DFT results

- low-density amorphous InGaZnO4 (4.75 g/cm³), Zn atom (neighbours O at 1.87, 1.94, 2.00 and 2.11 Å; nearest metal Ga at 2.88 Å), melt-quench model no. 3, without defects: r²SCAN ΔSCF (remark: not checked against measurements; a learned potential made the glass) Zn 2p chemical shift in binding energy, referenced to the average of all Zn sites in the defect-free film -0.03 eV